Relaxed structures from a DFT study of an ordered monolayer of the carboxylic acid C13H23F3O2 (R-COOH → RCOO* + H*, R = 12,12,12-trifluorododecyl, H* on a surface anion) on bare wurtzite ZnO(10-10)

They can include metastable forms, forms that only their symmetry keeps from distorting, and reference structures, such as a clean host or a free molecule. Many lattices were held, and may come from another functional. Learned potentials proposed many of the starting structures, and made any amorphous part.

A slab (26 C, 6 F, 46 H, 44 O and 40 Zn atoms), relaxed in rev-vdW-DF2 with the first 40 atoms held:
162
Lattice="-12.9026 5.1962 0 -3.2257 -5.1962 0 0 0 48" pbc="T T F"
O -8.066 -3.225 1
O -4.84 -3.225 1
O -14.517 1.971 1
O -11.291 1.972 1
O -8.066 1.972 1
Zn -14.521 0.163 1.344
Zn -11.295 0.163 1.344
Zn -8.07 0.163 1.344
Zn -4.844 0.163 1.344
Zn -1.618 0.163 1.344
Zn -6.453 -2.618 1.815
Zn -3.227 -2.618 1.815
Zn -12.904 2.578 1.815
Zn -9.678 2.578 1.815
Zn -6.453 2.578 1.815
O -12.908 -0.656 1.964
O -9.682 -0.656 1.964
O -6.457 -0.656 1.964
O -3.231 -0.656 1.964
O -12.908 4.541 1.964
O -6.449 -3.256 3.765
O -3.223 -3.256 3.765
O -12.9 1.941 3.765
O -9.674 1.941 3.765
O -6.449 1.941 3.765
Zn -12.903 -0.017 3.878
Zn -9.678 -0.017 3.878
Zn -6.452 -0.017 3.878
Zn -3.227 -0.017 3.878
Zn -12.903 5.179 3.878
Zn -8.061 -2.64 4.675
Zn -4.836 -2.64 4.675
Zn -14.513 2.556 4.675
Zn -11.287 2.556 4.675
Zn -8.061 2.556 4.675
O -11.29 -0.666 4.758
O -8.065 -0.666 4.758
O -4.839 -0.666 4.758
O -1.613 -0.666 4.758
O -11.29 4.53 4.758
O -8.045 -3.235 6.623
O -4.833 -3.244 6.587
Zn -14.522 -0.031 6.642
Zn -11.282 -0.016 6.641
Zn -1.609 -0.029 6.648
O -8.065 1.922 6.579
O -14.499 1.95 6.597
O -11.301 1.962 6.595
Zn -8.048 -0.068 6.665
Zn -4.847 -0.03 6.66
Zn -3.219 -2.624 7.549
Zn -9.672 2.593 7.514
Zn -6.409 -2.626 7.594
O -9.691 -0.691 7.583
O -12.894 -0.619 7.607
O -3.217 -0.638 7.604
Zn -12.901 2.535 7.616
Zn -6.472 2.515 7.565
O -12.906 4.52 7.59
O -6.442 -0.638 7.655
O -3.217 -3.263 9.411
Zn -9.592 -0.002 9.431
O -9.667 1.962 9.377
O -6.392 -3.267 9.526
Zn -13.003 -0.025 9.501
Zn -3.332 -0.048 9.5
O -6.477 1.95 9.519
Zn -12.811 5.155 9.459
Zn -6.411 -0.065 9.644
O -12.896 1.96 9.561
Zn -8.037 -2.474 10.132
O -11.282 -0.655 10.394
O -1.601 -0.667 10.395
Zn -14.552 2.522 10.443
Zn -8.111 2.514 10.44
Zn -4.76 -2.594 10.526
O -4.816 -0.69 10.506
O -8.089 -0.627 10.453
Zn -11.222 2.605 10.456
O -11.299 4.515 10.467
H -11.246 -0.216 11.278
H -1.593 -0.217 11.277
O -4.368 -3.805 12.133
O -10.747 1.498 12.106
O -2.249 -3.029 12.3
O -8.564 2.106 12.323
C -3.165 -3.874 12.588
H -11.966 4.676 12.623
C -9.608 1.478 12.706
H -9.839 -1.221 12.81
H -8.129 -0.83 13.037
C -15.646 0.13 13.405
C -9.109 -0.836 13.544
H -1.468 -0.827 13.647
H -6.15 1.616 13.592
H -12.715 2.578 13.676
C -9.49 0.608 13.933
H -7.684 -3.255 14.028
H -14.799 0.44 14.033
C -0.537 -0.663 14.219
C -5.498 1.981 14.41
H -10.455 0.604 14.463
H -5.86 -0.813 14.558
H -8.714 1.029 14.594
C -12.821 3.183 14.597
C -9.099 -1.77 14.751
H -12.834 0.487 14.883
H -11.79 3.352 14.966
H -4.213 -0.488 15.117
H -0.817 -0.095 15.125
H -10.105 -1.762 15.218
H -14.628 2.226 15.329
C -5.279 -0.403 15.407
H -8.398 -1.381 15.515
C -5.644 1.067 15.627
C -13.576 2.366 15.644
H -5.739 -3.179 15.747
C -12.902 1.009 15.859
H -9.674 3.451 15.91
H -6.692 1.121 15.985
H -11.855 1.186 16.172
H -4.123 -2.83 16.391
H -5.029 1.467 16.457
C -5.204 -2.709 16.596
H -14.626 -0.075 16.622
H -13.611 2.918 16.6
C -5.549 -1.222 16.67
C -12.847 -1.282 16.917
H -6.62 -1.119 16.933
C -13.557 0.073 16.875
H -9.63 1.12 16.899
H -11.769 -1.116 17.111
H -2.437 -0.263 17.155
H -4.993 -0.77 17.516
H -9.427 -1.213 17.849
H -0.843 0.214 17.778
H -11.248 2.785 17.803
C -5.565 -3.421 17.902
H -13.544 0.537 17.879
C -9.448 1.579 17.889
C -1.929 0.303 17.957
H -8.355 1.74 17.955
C -10.162 2.93 17.955
H -6.655 -3.34 18.074
F -2.529 -2.552 18.521
H -5.084 -2.887 18.743
C -9.155 -0.745 18.811
H -8.061 -0.605 18.811
H -10.963 0.444 18.953
C -9.87 0.598 18.984
H -10.049 3.361 18.966
C -2.272 -0.308 19.319
F -13.452 3.227 19.279
C -1.895 -1.758 19.45
H -3.354 -0.236 19.522
F -5.65 2.226 19.621
C -9.46 -1.751 19.889
F -10.804 -1.993 20.022
H -9.633 1.022 19.974
H -1.75 0.231 20.127
F -2.221 -2.268 20.676
F -9.008 -1.36 21.116
